Si_Al near the a-Al2O3/a-SiO2 interface, 4-coordinated site (all O) in amorphous Al2O3, 1.0 Å away from interface 2 by hybrid DFT (HSE06) (remark: one site in one model; shallow levels aren't counted) → q for E_VBM ≤ EF ≤ E_CBM in a-Al2O3 1 e
clean Si(001)-2×1, band of the Si-Si stretch of SiH3 bonded to Si (mixed with the motion of the slab's own bonds; one mode per cell) at the reacting site after the step SiH4(g) → SiH3* + H* (at the two atoms of one dimer (bare Si and bare Si)), 2.4 nm² cell by DFT-PBEsol (remark: not checked against measurements; the product may have lower forms) → IIR per cell (E ⊥ surface) 0.3 km/mol
Mo (Im-3m), randomly distributed Zn_Mo substitutional defects, N_defects/N_sites = 12.0/100 by DFT-PBEsol → RMS atomic displacement from lattice sites 0.05 Å, ε₁,max over all cells, relative to the perfect crystal at equal volume, ±2 points 0.3 %
BN (F-43m), Rh on B's site by hybrid DFT (HSE06) (remark: less sure for a partly filled d or f shell; the host's gap may be too narrow) → double donor level (2+/+) above Ev 1.13 eV, double donor level (2+/+) below Ec 4.66 eV, donor level (+/0) above Ev 2.33 eV, donor level (+/0) below Ec 3.46 eV, acceptor level (0/-) above Ev 3.34 eV, acceptor level (0/-) below Ec 2.45 eV